Q: What does r²SCAN give for Eu2DyNbO6 (space group I4/m)?
A: The formation energy from the elements is -3.35 eV per atom.

Q: What does r2SCAN with spin–orbit coupling give for C12H10CdCl2N6S2 (space group P2/c)?
A: The spin-orbit-induced spin splitting in the valence band is 0.00 meV, the coefficient α of the SOC-induced valence-band spin splitting is 0.00 eV Å, the energy separation of the spin-split conduction bands is 0.00 meV and the linear spin-splitting coefficient of the conduction band is 0.00 eV Å.

Q: What does r²SCAN give for HfNb3Mn8 (space group Cm)?
A: The magnetization M is 0.00 μB/atom.

Q: What does r2SCAN+rVV10 give for PdRh3Te8 (space group C2/m)?
A: The ρλ figure of merit along the worst transport axis is 23.7 ×10⁻¹⁶ Ω m².

Task: estimate the r2SCAN+rVV10 result for WO(SO4)2 (space group P21/c).
Answer: valence-band density-of-states effective mass 12 m0, valence-band effective DOS at 300 K 1.1e+21 per cm³ and splitting of the top two valence bands 0.00 eV

Q: What does r2SCAN+rVV10 give for C7H7BrN2O (space group P21)?
A: The effective mass of electrons is 2.70 m0.

Q: What does r2SCAN+rVV10 give for AuTe2F (space group Cm)?
A: The elastic modulus c46 is 9.5 GPa.

Q: What does HSE06 give for HoInSe2 (space group R-3m) (remark: 4f levels left out)?
A: The calculated minimum direct band gap is 2.04 eV.